Calculated properties

GaAl2N2Sb [Cm] | r2SCAN | volume: 15 Å³/atom
In3Ga2P4As [Imm2], -1% biaxial strain in the (001) plane | SevenNet-0 (machine-learned potential) | lowest optical phonon at the zone centre (negative if imaginary): 46.85 cm⁻¹
MoWAl [Cmcm] | PBEsol | bulk modulus: 221 GPa
Cd3Zn2Sn [P4/mmm] | PBEsol | density of states within about 0.4 eV of the Fermi level: 0.340 states/eV per atom | highest zone-centre vibration of the computed cell: 137.7 cm⁻¹